Calculated properties

* La2MgTiO6 [R-3]: r2SCAN field gradient Vzz (La) 11.1 ×10²¹ V/m², field gradient's asymmetry (La) 0.00, quadrupole coupling size (La) 55.3 MHz, highest NQR line (La) 11.9 MHz, field gradient Vzz (Mg) 0.37 ×10²¹ V/m², field gradient's asymmetry (Mg) 0.00
* monoclinic Hf<sub>3</sub>TiSi<sub>4</sub> [#6]: r2SCAN interband ε2 (3 eV) 14, interband ε2 (5 eV) 13
* Hf2TaSi2 [P4/mbm]: r2SCAN formation energy -0.84 eV per atom
* monoclinic SnBi<sub>2</sub>Se [#11]: HSE06 theoretical band gap with spin-orbit coupling 0.00 eV
* orthorhombic V<sub>3</sub>Rh<sub>2</sub>Ir [#46]: r2SCAN nearest neighbours (V–Rh) 2.47 Å, nearest neighbours (V–Ir) 2.53 Å, nearest neighbours (V–V) 2.56 Å
* monoclinic Y<sub>2</sub>Mn<sub>2</sub>B<sub>2</sub>C [#12]: r2SCAN absorption of a small sphere in water (400 to 700 nm) 14 μm²/μm³, absorption of a small sphere in water (700 to 1350 nm) 5.7 μm²/μm³
* monoclinic FeTe<sub>2</sub>O<sub>5</sub>Cl [#14]: r2SCAN+U+rVV10 nearest neighbours (Te–O) 1.85 Å, nearest neighbours (Fe–O) 1.91 Å, nearest neighbours (Te–Cl) 2.40 Å
* trigonal Ni<sub>2</sub>Cu [#164]: r2SCAN mean Bader basin volume (Ni) 10.8 Å³, mean Bader basin volume (Cu) 10.8 Å³
* La6MgAg [I4/mmm]: r2SCAN states at the Fermi level 0.93 per eV per atom
* orthorhombic CaLaNi<sub>10</sub> [#47]: r2SCAN net magnetic moment 0.35 μB per atom
* orthorhombic Ti<sub>3</sub>PdPt<sub>2</sub> [#65]: r2SCAN mean Bader basin volume (Ti) 10.1 Å³, mean Bader basin volume (Pd) 18.8 Å³, mean Bader basin volume (Pt) 21.6 Å³
* Rb3SbO3Se [R3c]: r2SCAN+rVV10 mean Bader charge (Rb) 0.84 e, mean Bader charge (Sb) 2.38 e, mean Bader charge (O) -1.30 e, mean Bader charge (Se) -0.98 e
* tetragonal ZrTi<sub>4</sub>Cu [#123]: r2SCAN colour CIELAB (L*) 82, colour CIELAB (a*) -2, colour CIELAB (b*) 10, colour CIELAB (C*) 10
* monoclinic C<sub>16</sub>H<sub>10</sub>O<sub>6</sub> [#14]: r2SCAN+rVV10 shifted to the HSE06 gap refractive index at long wavelengths 1.78, electronic permittivity 3.18, refractive index at 589 nm 1.83, birefringence at long wavelengths 0.344, birefringence at 589 nm 0.382, Abbe number 22
* triclinic V<sub>2</sub>O<sub>3</sub>F<sub>3</sub> [#1]: r2SCAN+U shifted to the HSE06 gap onset of direct absorption at 1 per μm 2.83 eV, theoretical onset above band gap 0.01 eV, onset of direct absorption at 10 per μm 3.11 eV, direct absorption at 589 nm 0.00 per μm, efficiency of an ideal solar cell 0.5 μm thick by direct absorption 6.4 %
* cubic Fe<sub>13</sub>Ge<sub>3</sub> [#221]: r2SCAN mean Bader charge (Fe) 0.09 e, mean Bader charge (Ge) -0.40 e